First-principles data

PBEsol gives Al7P4Sb3 (space group No. 160) a polycrystalline shear modulus in the Voigt-Reuss-Hill approximation of 36.33 GPa, a Young's modulus (Voigt–Reuss–Hill average) of 92.60 GPa, an elastic modulus C11 of 122.5 GPa, an elastic modulus C12 of 42.60 GPa, an elastic modulus C13 of 37.11 GPa and an elastic modulus C33 of 137.1 GPa.

PET-OMAD-S (machine-learned potential) gives Na4Ca4As3P (space group P-43m) a polycrystalline shear modulus in the Voigt-Reuss-Hill approximation of 20.76 GPa, a Young's modulus (Voigt–Reuss–Hill average) of 51.90 GPa, an ω_max(Γ) of the simulation cell of 235.3 1/cm, a mixing enthalpy with respect to F-43m NaCaP and F-43m NaCaAs of 1.003 meV per atom, a Poisson's ratio (Hill) of 0.250 and a polycrystalline P-wave velocity of 4.861 km/s.

PET-OMAD-S (machine-learned potential) predicts that PtTa (space group No. 129) has a polycrystalline shear modulus in the Voigt-Reuss-Hill approximation of 78.93 GPa, a Young's modulus (Voigt–Reuss–Hill average) of 213.6 GPa, an elastic modulus C11 of 302.4 GPa, an elastic modulus C12 of 272.2 GPa, an elastic modulus C13 of 166.4 GPa and an elastic modulus C33 of 365.8 GPa.

PBEsol predicts that Ni5Nb (space group No. 65) has a polycrystalline shear modulus in the Voigt-Reuss-Hill approximation of 97.32 GPa, a Young's modulus (Voigt–Reuss–Hill average) of 255.9 GPa, a Poisson's ratio (Hill) of 0.315, a polycrystalline P-wave velocity of 6.195 km/s, a v_t (polycrystal) of 3.221 km/s and a θ_D^el of 476.8 K.

PET-OMat-S+D3(BJ) (machine-learned potential) predicts that ordered In0.5Al0.25Ga0.25S0.25Se0.75 (space group No. 8) has a polycrystalline shear modulus in the Voigt-Reuss-Hill approximation of 17.02 GPa, a Young's modulus (Voigt–Reuss–Hill average) of 42.86 GPa, an ω_max(Γ) of the simulation cell of 369.1 1/cm, a mixing enthalpy with respect to Cm In2Ga2SSe3 and Cm In2Al2SSe3 of -6.104 meV per atom and a Poisson's ratio (Hill) of 0.259.

MACE-MPA-0 (machine-learned potential) gives Ti2TaNbN4 (space group I4/mmm) a polycrystalline shear modulus in the Voigt-Reuss-Hill approximation of 104.2 GPa, a Young's modulus (Voigt–Reuss–Hill average) of 277.5 GPa, an elastic modulus C11 of 575.6 GPa, an elastic modulus C12 of 121.1 GPa, an elastic modulus C13 of 118.5 GPa and an elastic modulus C33 of 599.4 GPa.

PBEsol gives Cs2SnBr4I2 (space group I4/mmm) a polycrystalline shear modulus in the Voigt-Reuss-Hill approximation of 5.59 GPa, a Young's modulus (Voigt–Reuss–Hill average) of 14.33 GPa, an elastic modulus C11 of 18.58 GPa, an elastic modulus C12 of 5.50 GPa, an elastic modulus C13 of 9.01 GPa and an elastic modulus C33 of 14.54 GPa.

SevenNet-l3i5 (machine-learned potential) gives sodium pentasulfide (space group No. 12) a polycrystalline shear modulus in the Voigt-Reuss-Hill approximation of 7.75 GPa, a Young's modulus (Voigt–Reuss–Hill average) of 20.94 GPa, a Poisson's ratio (Hill) of 0.352, a polycrystalline P-wave velocity of 3.937 km/s, a v_t (polycrystal) of 1.881 km/s and a θ_D^el of 223.6 K.

MACE-MPA-0 (machine-learned potential) gives GaInYSc (space group No. 99) a polycrystalline shear modulus in the Voigt-Reuss-Hill approximation of 16.63 GPa, a Young's modulus (Voigt–Reuss–Hill average) of 45.68 GPa, an elastic modulus C11 of 69.81 GPa, an elastic modulus C12 of 49.40 GPa, an elastic modulus C13 of 60.04 GPa and an elastic modulus C33 of 70.71 GPa.

SevenNet-0 (machine-learned potential) predicts that ordered Ta0.75Nb0.25VAl (space group No. 25) (remark: doubtful: it relaxed to a cell whose proportions differ from the given one's by over 8%) has a polycrystalline shear modulus in the Voigt-Reuss-Hill approximation of 49.27 GPa, a Young's modulus (Voigt–Reuss–Hill average) of 133.7 GPa, an ω_max(Γ) of the simulation cell of 391.3 1/cm, a mixing enthalpy with respect to Imma TaVAl and Imma NbVAl of 0.388 meV per atom, a Poisson's ratio (Hill) of 0.357 and a polycrystalline P-wave velocity of 5.141 km/s.

PBEsol predicts that Sn2ZrO6 (space group No. 162) has a polycrystalline shear modulus in the Voigt-Reuss-Hill approximation of 94.90 GPa, a Young's modulus (Voigt–Reuss–Hill average) of 244.6 GPa, an elastic modulus C11 of 337.0 GPa, an elastic modulus C12 of 156.1 GPa and an elastic modulus C13 of 142.2 GPa.

PBEsol predicts that CaMg2As2O8 (space group P-3) has a polycrystalline shear modulus in the Voigt-Reuss-Hill approximation of 25.19 GPa, a Young's modulus (Voigt–Reuss–Hill average) of 68.40 GPa, an elastic modulus C11 of 127.6 GPa, an elastic modulus C12 of 62.08 GPa and an elastic modulus C13 of 58.14 GPa.